Measurements on Nb6Sn5 (Immm) find a density of 8.6 g/cm³. Nb6Sn5 [Immm] was studied in r2SCAN, where its density equals 8.64 g/cc.
Within r²SCAN+rVV10 shifted to the HSE06 gap, Si2O3Cl2 [R-3] is found to have a zero-frequency electronic refractive index of 1.55, an electronic contribution to the dielectric constant of 2.39, a refractive index n (λ = 589 nm) of 1.56, a long-wavelength refractive-index anisotropy of 0.001, a Δn at 589 nm of 0.001 and a constringence of 69.
Within r2SCAN, FeNiCu2 [R3m] is found to have an average Fe Bader charge of 0.21 e, an average Ni Bader charge of -0.14 e and an average Cu Bader charge of -0.04 e.
Mn2CrTe4 [Imma] was studied in HSE06, where its computed band-gap energy equals 0.0 eV.
Within r2SCAN, LaIn3 [P6_3/mmc] is found to have a La 5d projected DOS at the Fermi level (states/eV per La atom) of 0.39, a La 4f projected DOS at the Fermi level (states/eV per La atom) of 0.11, an In 5s projected DOS at the Fermi level (states/eV per In atom) of 0.071 and an In 5p projected DOS at the Fermi level (states/eV per In atom) of 0.22.
Y8BiSb5 [I-4] was studied in r²SCAN+rVV10, where its density of states at the Fermi level with spin-orbit coupling equals 0.57 per eV per atom.
Within r2SCAN, MgGe(PO4)2 [C2/m] is found to have a rigidity modulus of 78.6 GPa, an elastic modulus of 187 GPa, a Poisson's ratio (μ) of 0.19, a density of 3.79 g/cc, a bulk modulus B of 85.1 GPa and a universal anisotropy index A^U of 0.95.
Within r2SCAN, FeNi2CuN [P4/mmm] is found to have an interband imaginary permittivity ε″ at 3 eV of 10 and an interband imaginary permittivity ε″ at 5 eV of 10.
Within r²SCAN+rVV10, Na3CePu3S8 [R-3m] is found to have a formation energy from the elements of -1.9 eV/atom.
Within r2SCAN, FePt5 [P-62m] is found to have an interband imaginary permittivity ε″ at 0.5 eV of 123, an interband imaginary permittivity ε″ at 0.75 eV of 85, an interband imaginary permittivity ε″ at 1 eV of 58, an interband imaginary permittivity ε″ at 1.25 eV of 52, an interband imaginary permittivity ε″ at 1.5 eV of 41 and an interband imaginary permittivity ε″ at 2 eV of 24.
Dy2MgSi2 [P4/mbm] was studied in r2SCAN, where its mean interband ε″ (800–2500 nm) equals 17.
Within r²SCAN+rVV10, LaCu2Sb2O4Se2 [I4/mmm] is found to have a 400–700 nm absorption cross section per volume of a sphere in water in the small-particle limit of 9.0 μm²/μm³ and a 700–1350 nm absorption cross section per volume of a sphere in water in the small-particle limit of 9.8 μm²/μm³.
Cs3RbCo2Cl8 [P-3m1] was studied in r²SCAN+U+rVV10 shifted to the HSE06 gap, where its refractive index perpendicular to the c axis at 589 nm equals 1.62 and its nc(589 nm) equals 1.66.
ZrRh2Zn [P4/mmm] was studied in r2SCAN, where its ρ × λ (worst axis) equals 30.8 ×10⁻¹⁶ Ω m².
Y3In [P63/mmc] was studied in r2SCAN, where its reflectivity for light of wavelength 450 nm equals 42 %, its reflectivity for light of wavelength 550 nm equals 48 %, its reflectivity for light of wavelength 633 nm equals 52 % and its reflectivity for light of wavelength 650 nm equals 52 %.
MgW2O6 [Pmn2_1] was studied in r²SCAN+U, where its hydrostatic pressure coefficient of the energy gap equals -15.8 meV/GPa, its computed band-gap deformation potential dE_g/d ln V equals 2.21 eV, its d ln M/d ln V equals 0.22 and its bulk modulus B equals 140 GPa.
Within r²SCAN+U, cobalt(II) metasilicate orthopyroxene is found to have a net spin moment of 0.0 Bohr magnetons per atom.
Within r2SCAN, triiron nitride [C222_1] is found to have a main component Vzz of the EFG tensor at N of -1.45 ×10²¹ V/m², a quadrupole asymmetry parameter for nitrogen of 0.25, an unsigned quadrupole coupling constant (QCC) of N of 0.716 MHz and a highest-frequency N NQR line of 0.582 MHz.
CsCl-type TmIn was studied in r2SCAN, where its minimum Tm–In interatomic distance equals 3.20 Å.
Mg2Cd2Te3Se [C2] was studied in r²SCAN+rVV10, where its rigidity modulus equals 13.8 GPa, its elastic modulus equals 37.5 GPa, its Poisson's ratio (μ) equals 0.35, its density equals 4.75 g/cc, its bulk modulus B equals 43.0 GPa and its universal anisotropy index A^U equals 1.0.
Tl2AcSbTe4 [P2/m] was studied in r²SCAN+rVV10 shifted to the HSE06 gap, where its zero-frequency electronic refractive index equals 3.83, its electronic contribution to the dielectric constant equals 14.6, its refractive index n (λ = 589 nm) equals 5.71, its long-wavelength refractive-index anisotropy equals 0.098, its Δn at 589 nm equals 0.257 and its direct optical absorption onset E_onset at 1 μm⁻¹ equals 1.35 eV.
Within HSE06, K3CeF7 [Cm] is found to have a computed Eg (direct) of 5.17 eV, a computed fundamental gap including spin–orbit effects of 5.05 eV and a computed direct band gap with SOC of 5.05 eV.
Within r2SCAN, Mg3Au4In [P4/mmm] is found to have a plasma energy of 7.69 eV, a Fermi velocity vF (rms) of 12.9 ×10⁵ m/s, a resistivity–mean free path product (ρλ) of 11.0 ×10⁻¹⁶ Ω m², a minimum plasma frequency of 7.64 eV, a max. plasma freq. of 7.72 eV and a resistivity scaling figure of merit ρλ for the best axis of 10.9 ×10⁻¹⁶ Ω m².
Within r2SCAN, LaRuAl3 [P6_3/mmc] is found to have an average La Bader charge of 1.25 e, an average Ru Bader charge of -3.87 e and an average Al Bader charge of 0.87 e.
Ca5Co3Si4O16 [P-1] was studied in r²SCAN+U, where its mean Bader basin volume V_Bader of Ca equals 12.0 Å3, its mean Bader basin volume V_Bader of Co equals 10.0 Å3, its mean Bader basin volume V_Bader of Si equals 2.9 Å3 and its mean Bader basin volume V_Bader of O equals 15.7 Å3.
Within r2SCAN, HoRhSi [Pnma] is found to have a minimum Rh–Si interatomic distance of 2.46 Å and a minimum Ho–Rh interatomic distance of 2.94 Å.
Ca4PuZr3N8 [R-3m] was studied in HSE06, where its computed band-gap energy equals 1.2 eV.
Within r²SCAN+rVV10, La6TeBr8 [R-3] is found to have a reflectivity for light of wavelength 450 nm of 37 %, a reflectivity for light of wavelength 550 nm of 37 %, a reflectivity for light of wavelength 633 nm of 44 % and a reflectivity for light of wavelength 650 nm of 42 %.
Co3Ge [Fm-3m] was studied in r2SCAN, where its interband imaginary permittivity ε″ at 3 eV equals 17 and its interband imaginary permittivity ε″ at 5 eV equals 7.6.
Within r2SCAN, NaAsTeO5 [P-1] is found to have an electron density-of-states effective mass of 1.3 m_e, a Nc at 300 K of 3.7e+19 per cm³, an energy separation to the next conduction band of 0.43 eV, a hole effective mass of 2.0 m_e, a valence band DOS mass of 4.6 m_e and an effective density of states in the valence band at 300 K of 2.5e+20 per cm³.
Hf6Al2N [Fm-3m] was studied in r2SCAN, where its plasma energy equals 2.19 eV, its Fermi velocity vF (rms) equals 1.91 ×10⁵ m/s and its resistivity–mean free path product (ρλ) equals 21.2 ×10⁻¹⁶ Ω m².
Within r2SCAN, K2NaThF8 [Pmmm] is found to have a total spin moment (SOC included) of 1.00 μB per formula unit.